{"compound": "Au1 Cu1 Sn1", "space_group": "F-43m", "method": "r²SCAN", "total magnetic moment per atom [Bohr magnetons per atom]": 0.00}
{"compound": "Cs1 O8 Tb1 W2", "space_group": "C2/c", "method": "r²SCAN", "mass per unit volume [g/cm³]": 7.91, "formation energy with respect to competing phases [meV atom⁻¹]": -7}
{"compound": "Cs2 Te2", "space_group": "Pbam", "method": "r2SCAN+rVV10", "total magnetic moment per atom [Bohr magnetons per atom]": 0.00}
{"compound": "LuZrCo4B4", "space_group": "P4/mmm", "method": "r²SCAN", "elastic shear modulus [GPa]": 144, "elastic modulus [GPa]": 340}
{"compound": "(1 0 0) η-W6Fe6C surface", "method": "r²SCAN", "γ_surf [J m⁻²]": 2.84}
{"compound": "Be2PN3", "space_group": "Cmc21", "method": "derived from HSE06, and from the study of self-trapping (r2SCAN, with the carrier's self-interaction removed), with any spin-orbit correction", "calculated conduction band minimum relative to the small hole polaron level, with any spin-orbit correction to E_g [eV]": 4.96}
{"compound": "CaAlO(BO3)", "space_group": "Ccc2", "method": "DD-r2SCANH", "bandgap difference (lowest direct − fundamental, DD-r2SCANH) [eV]": 0.00}
{"compound": "(10-13) Co1 Mo1 P2 surface", "space_group": "P63/mmc", "system": "NM calculation", "method": "r²SCAN", "γ_surf [J m⁻²]": 1.85}
{"compound": "LaBiOSe2", "space_group": "P4/nmm", "method": "rev-vdW-DF2", "mass per unit volume [g/cm³]": 6.90, "formation energy with respect to competing phases [meV atom⁻¹]": 8}
{"compound": "Sc4GeSe3", "space_group": "I4/mmm", "system": "(100) surface", "method": "RPBE", "ΔE_ads of undissociated N2 at the RPBE level [eV]": -0.21}
{"compound": "Al1 C1 Zr3", "space_group": "Cmcm", "method": "r²SCAN", "bulk modulus K [GPa]": 134}
{"compound": "Al1 In1 Se4 Zn1", "space_group": "I-4", "method": "evGW0", "calculated electronic band gap [eV]": 3.03}
{"compound": "Zn2SiO4", "space_group": "R-3", "system": "Ti on Si's site", "method": "the study of a defect (r2SCAN, against HSE06's band edges, with one trapped carrier's self-interaction removed)", "mid-gap defect formation energy in the most favourable chemical-potential limit [eV]": 0.57}
{"compound": "Ba3 Mn2 O9 Ru1", "space_group": "R3m", "method": "HSE06", "calculated direct band gap [eV]": 1.86, "calculated E_g^SOC [eV]": 1.81}
{"compound": "FeSi-type rhodium silicide", "method": "RPA on RPBE's orbitals, for r2SCAN's lowest face", "γ_RPA [J m⁻²]": 1.84}
{"compound": "(11-22) B1 Ba1 F1 O3 Zn1 surface", "space_group": "P-6", "method": "DD-RSH-CAM, as a correction to r2SCAN+rVV10", "remark": "a learned potential puts a cut that couldn't be used 0.19 J/m² lower", "IP (DD-RSH-CAM) [eV]": 8.32, "DD-RSH-CAM electron affinity [eV]": 0.54}
{"compound": "Ca2 Ge7 Rh12", "space_group": "P-6", "method": "r²SCAN", "volume per atom [Å3/atom]": 15.6}
{"compound": "β-germanium(IV) sulfide", "space_group": "P21/c", "system": "substitutional Cu on the Ge site", "method": "r2SCAN+rVV10, against HSE06's band edges", "donor energy level below the bottom of the conduction band [eV]": 2.76, "acceptor ionization energy [eV]": 1.76, "deepest defect level measured from the nearest band edge [eV]": 1.71}
{"compound": "(0001) Al2 C1 Hf4 N1 surface", "space_group": "P-3m1", "method": "r²SCAN", "γ_surf [J m⁻²]": 2.20}
{"compound": "(2 1 0) spinel cadmium gallate surface", "method": "r²SCAN", "remark": "may be polar", "γ_surf [J m⁻²]": 1.44}
{"compound": "(1 0 1) Cd1 Mg2 Te3 surface", "space_group": "Cc", "method": "r²SCAN", "γ_surf [J m⁻²]": 0.35}
{"compound": "As1 S2", "space_group": "P21", "method": "r2SCAN+rVV10", "chain–chain binding energy E_bind [meV/Å]": 216}
{"compound": "zinc-blende BeS", "space_group": "F-43m", "method": "TDDFT on the F centre (PBE0, in an embedded cluster)", "TDDFT ⟨E_abs⟩ of the F center [eV]": 3.03, "position of the lowest-energy component of the F-center band from time-dependent DFT [eV]": 3.03, "energy splitting ΔE of the F center's optical absorption band in TDDFT [eV]": 0.00}
{"compound": "Y4ZrN5", "space_group": "Immm", "method": "r²SCAN", "mass per unit volume [g/cm³]": 6.13, "formation energy with respect to competing phases [meV atom⁻¹]": 14, "E_coh per atom [eV per atom]": 6.57, "D(E_F) [per eV per atom]": 0.15}
{"compound": "B6 V5", "space_group": "Cmmm", "method": "r2SCAN+rVV10", "volume per atom [Å3/atom]": 8.6}
{"compound": "Ag1 Au2 Ca2", "space_group": "Immm", "method": "r²SCAN", "volume per atom [Å3/atom]": 23.5}
{"compound": "(10-10) Mo1 O6 Sc2 surface", "space_group": "P321", "method": "band alignment in G0W0 (on r2SCAN's bands)", "G0W0 electron affinity of the most stable surface [eV]": 5.34}
{"compound": "Zn2TeI3", "space_group": "P21/c", "method": "G0W0@r2SCAN (with r2SCAN's spin-orbit coupling added)", "calculated E_g^dir (G0W0+SOC) [eV]": 3.28, "calculated ΔE_g (direct minus fundamental, SOC-corrected G0W0) [eV]": 0.02}
{"compound": "Ba3 Dy4 O9", "space_group": "R32", "method": "HSE06", "remark": "4f levels left out", "calculated electronic band gap [eV]": 4.71}
{"compound": "Pd3 S8", "space_group": "R-3", "method": "r2SCAN+rVV10", "elongation of the crystal's equilibrium form": 1, "degree of flatness of the equilibrium particle shape": 1.02, "area-weighted mean surface energy from the Wulff construction [J m⁻²]": 0.499, "formation energy E_f of 5 nm NPs [eV per atom]": -0.167}
{"compound": "C4 Sc1 Ta3", "space_group": "Cmmm", "method": "r²SCAN", "total magnetic moment per atom [Bohr magnetons per atom]": 0.00}
{"compound": "Ga1 Ta3", "space_group": "P42/n", "method": "r²SCAN", "elastic shear modulus [GPa]": 80, "elastic modulus [GPa]": 211}